Si: silicon with 2 B and 1 N added, and 2 Si removed, in charge state −1, structure bc0c53 by PBEsol → energy referenced to the starting point -1.64 eV